First-principles data

With PBEsol, we obtain for MoSi2-type Au₂Al (+1% biaxial strain in the (001) plane, other dimensions held) (remark: without LO-TO splitting) an ω_max(Γ) of 185 cm-1.
With r2SCAN, we obtain for K₂SCl₆ (C2/m) (remark: without LO-TO splitting) an ω_max(Γ) of 348 cm-1.
With PBEsol, we obtain for Ru2IrNi2Al5 (P4mm) (remark: without LO-TO splitting) an ω_max(Γ) of 414 cm-1.
With PET-MAD-S 1.6+D3(BJ) (machine-learned potential), we obtain for Rb₂CdF₂Cl₂ (I4/mmm) (at 1.5 GPa) (remark: without LO-TO splitting) an ω_max(Γ) of 372 cm-1.
Calculations on Ti₂CuIn (P4/mmm) with PET-OMat-S (machine-learned potential) (remark: without LO-TO splitting) yield an ω_max(Γ) of 262 cm-1.
Calculations on TaRu₃Ge₂ (P4/mmm) with PET-OMat-S (machine-learned potential) (remark: without LO-TO splitting) yield an ω_max(Γ) of 252 cm-1.
Calculations on SrIrAs (P6₃/mmc) with HSE06 (remark: without LO-TO splitting) yield an ω_max(Γ) of 244 cm-1.
With r2SCAN, we obtain for Ta₅Ru (Cmmm) (+4.5% uniaxial strain along [100], other dimensions held) (remark: without LO-TO splitting) an ω_max(Γ) of 185 cm-1.
With r2SCAN, we obtain for CaLaAuGa (F-43m) (remark: without LO-TO splitting) an ω_max(Γ) of 170 cm-1.
With LDA, we obtain for lithium hafnium chloride (Li₂HfCl₆) (P3̄1m) (on the lattice of Li2HfBr6) (remark: without LO-TO splitting) an ω_max(Γ) of 327 cm-1.
With HSE06, we obtain for BaCaS₂ (R3̄m) (+1.6% biaxial strain in the (0001) plane, other dimensions held) (remark: without LO-TO splitting) an ω_max(Γ) of 239 cm-1.
With HSE06, we obtain for TiPd₂ (I4/mmm) (-3% uniaxial strain along [001]) (remark: without LO-TO splitting) an ω_max(Γ) of 224 cm-1.